First-principles data

Within DFT-r2SCAN, a random solid solution of Cu2Cd0.667Mg0.333SiSe4 (Pmn2_1) is found to have an E_form of -0.53 eV/atom.
Within r²SCAN+rVV10 with HSE06 band edges, a N substitutional on Te (NTe) in CdInSbTe (R3m) is found to have a (0/−) acceptor level above the valence band of 0.03 eV and a (0/−) acceptor level below the conduction band of 0.78 eV.
Within DFT-r2SCAN, the (001) surface of Y3BiO3 (C2/m) (ending in Y over O, from the bulk band edges) is found to have a valence band maximum below the vacuum level of 2.09 eV.
A N substitutional on S (NS) in wurtz-kesterite copper zinc silicon sulfide (site 2a at 0.16 0.17 0.5) was studied in DFT-HSE06 (remark: further charges may be stable), where its (0/−) acceptor level above the valence band equals 0.63 eV and its (0/−) acceptor level below the conduction band equals 2.42 eV.
A (10-10) slab of SrB12H12 (strontium dodecahydro-closo-dodecaborate) (P31c) (H-terminated, with a half-occupied layer of H, BH and BH beneath) was studied in DFT-r2SCAN, where its offset of occupied surface levels above the VB edge equals 0.45 eV, its offset of the empty surface band minimum below the bulk CBM equals 0.43 eV and its azimuthally averaged tensile surface stress equals 0.0 N/m.
Within DFT-r2SCAN, a (101) slab of SrCo2Ge2 (I4/mmm) (terminated by a half-occupied layer of Sr, with Co beneath) is found to have an E_surf of 1.30 J m-2.
A C–Ca defect pair (CO–CaZr) in monoclinic zirconium dioxide (P2_1/c) was studied in PBE0, where its (−/2−) double acceptor level above the valence band equals 4.03 eV and its (2−/4−) transition level above the valence band equals 4.11 eV.
Within r²SCAN with HSE06 band edges, a H interstitial defect (H_i) in MgS2O7 (magnesium pyrosulfate) (P-1) is found to have an unpaired electron count at charge +1 of 0.00, an unpaired electron count at charge 0 of 1 and an unpaired electron count at charge -1 of 0.00.
Within r²SCAN+U, a (110) slab of CrGeSbO6 (P4_2nm) (terminated by 3 O, with Cr2Ge2Sb2O6 beneath, from the bulk band edges) is found to have a valence band maximum below the vacuum level of 7.74 eV.
Within r²SCAN+rVV10, the (211) surface of NaPrTe2 (Fd-3m) (ending in half a plane of NaPrTe2 over NaPrTe2) is found to have a mean specific surface energy of 0.73 J m-2, an offset of occupied surface levels above the VB edge of 0.92 eV and a mean tensile surface stress averaged over in-plane directions of 0.0 N/m.
Within DFT-r2SCAN, a neutral Sn vacancy defect (VSn) in Sn3Ge (P-4m2) (site 1a at 0 0 0, Sn-rich) is found to have an unrelaxed defect formation energy of 2.69 eV.
Co(ClO4)2 (cobalt perchlorate) (R-3) was studied in r²SCAN+rVV10, where its monolayer total magnetic moment equals 3 μB per formula unit, its overall nucleus-to-nucleus thickness of the 2D sheet equals 6.30 angstrom, its lattice strain on going from bulk to free-standing monolayer equals -0.7 %, its bulk layer spacing d equals 6.96 angstrom and its nearest atom-pair distance across the interlayer gap equals 2.85 angstrom.
Within DFT-r2SCAN, a (110) slab of Ta5Si (Cmmm) (terminated by a half-occupied layer of Si, with Ta beneath) is found to have an E_surf of 2.46 J m-2.
A (01-12) slab of Ca3WO6 (tricalcium tungstate) (R-3) (CaO2-terminated, with Ca beneath, from the bulk band edges) was studied in DFT-r2SCAN, where its EA equals 1.14 eV.
The (001) surface of Cu2FeGeSe4 (I-42m) (ending in half a plane of Cu over 2 Se, from the bulk band edges) was studied in DFT-HSE06, where its EA equals 4.10 eV.
A Co substitutional on Si (CoSi) in sinoite (disilicon dinitride oxide) (in the growth that favours it most) was studied in r²SCAN with HSE06 band edges, where its charge-state +2 formation energy (EF at the VB maximum) equals 4.84 eV, its charge-state +1 formation energy (EF at the VB maximum) equals 3.97 eV, its charge-state 0 formation energy (EF at the VB maximum) equals 4.68 eV, its charge-state -1 formation energy (EF at the VB maximum) equals 6.64 eV, its charge-state -2 formation energy (EF at the VB maximum) equals 10.54 eV and its charge-state -3 formation energy (EF at the VB maximum) equals 17.46 eV.
Within DFT-r2SCAN, a (10-14) slab of NiPt2Ag (R-3m) (NiPt2Ag-terminated, with NiPt2Ag beneath) is found to have a WF of 5.03 eV.
H vacancy in Ca2Mg(PO4)2·2H2O (P-1) (site 2i at 0.08 0.17 0.68) was studied in r²SCAN with HSE06 band edges, where its (+/0) donor level above the valence band equals 0.89 eV, its (+/0) donor level below the conduction band equals 6.58 eV, its (0/−) acceptor level above the valence band equals 1.86 eV and its (0/−) acceptor level below the conduction band equals 5.61 eV.
HfTeS (Aem2) was studied in DFT-HSE06, where its computed Eg (1L) equals 0.47 eV.
Within r²SCAN+rVV10 with HSE06 band edges, a C substitutional on Sb (CSb) in GaAlSb2 (P-4m2) is found to have a (0/−) acceptor level above the valence band of 0.02 eV and a (0/−) acceptor level below the conduction band of 1.08 eV.
Within r²SCAN with HSE06 band edges, a Mn substitutional on Si (MnSi) in β-silicon carbide is found to have a spectral width of the emission at room temperature (h⁺ capture, initial q = 0) of 0.39 eV.
Within DFT-r2SCAN, a (100) slab of Sr2SnO4 (strontium orthostannate) (P4_2/ncm) (terminated by a half-occupied layer of O, with O beneath) is found to have a displacement of surface oxygen atoms away from the middle of the slab of -0.38 angstrom.
A (101) slab of EuC2 (europium dicarbide) (I4/mmm) (terminated by a half-occupied layer of C, with a half-occupied layer of C and Eu beneath) was studied in DFT-r2SCAN, where its displacement of surface carbon atoms away from the middle of the slab equals -0.43 angstrom.
A (010) slab of BaLaCuO3 (Cmcm) (Ba-terminated, with CuO2 beneath, from the bulk band edges) was studied in DFT-HSE06, where its valence band maximum below the vacuum level equals 3.46 eV.
A Mo-on-W antisite defect (MoW) in WMoS4 (P-3m1) (in the growth that favours it most) was studied in r²SCAN+rVV10 with HSE06 band edges, where its formation energy for EF in the middle of the band gap equals -0.06 eV.
Within r²SCAN with HSE06 band edges, a Se-on-B antisite defect (SeB) in chalcopyrite CuBSe2 is found to have a (2−/3−) triple acceptor level above the valence band of 2.12 eV and a (2−/3−) triple acceptor level below the conduction band of 0.28 eV.
Within r²SCAN with HSE06 band edges, a N substitutional on O (N_O) in CaZrV2O8 (I-4m2) (site 8i at 0.2 0 0.66) (remark: further charges may be stable) is found to have a ZPL (e⁻ capture at q = 0) of 2.04 eV, a reorganization energy for electron capture by the q = 0 defect of 0.98 eV, a mean phonon energy of the q → q − 1 electron-capture transition with q = 0 of 74 meV, a lower-bound Huang-Rhys factor for capture of an electron by the defect with charge 0 of 13.3, a classical electron capture barrier for charge state 0 of 0.29 eV and a peak emission energy Eem for electron capture at charge 0 (if radiative) of 1.06 eV.
A (131) slab of GdNiGe3 (Cmmm) (NiGe3-terminated, with 2 Gd beneath) was studied in DFT-r2SCAN, where its WF equals 4.02 eV.
A Ge-on-Cd antisite defect (GeCd) in chalcopyrite cadmium germanium phosphide was studied in DFT-HSE06, where its (2+/+) double donor level above the valence band equals 0.83 eV, its (2+/+) double donor level below the conduction band equals 0.84 eV, its (+/0) donor level above the valence band equals 1.03 eV and its (+/0) donor level below the conduction band equals 0.64 eV.
A (120) slab of Ta4Rh5Sb5 (I-4) (Ta4Rh5Sb5-terminated, with Ta4Rh5Sb5 beneath) was studied in DFT-r2SCAN, where its E_surf equals 1.76 J m-2.
Within r²SCAN with HSE06 band edges, interstitial Cl in wurtzite GaN (P63mc) (in the growth that favours it most) (remark: further charges may be stable) is found to have a formation energy for EF in the middle of the band gap of 7.72 eV.
Within r²SCAN+rVV10 with HSE06 band edges, a Cu-on-Ti antisite defect (CuTi) in CuTiPSe5 (P-1) (site 2i at 0.23 0.5 0.5) (remark: further charges may be stable) is found to have a (0/−) acceptor level above the valence band of 0.04 eV, a (0/−) acceptor level below the conduction band of 0.89 eV, a (−/2−) double acceptor level above the valence band of 0.72 eV and a (−/2−) double acceptor level below the conduction band of 0.21 eV.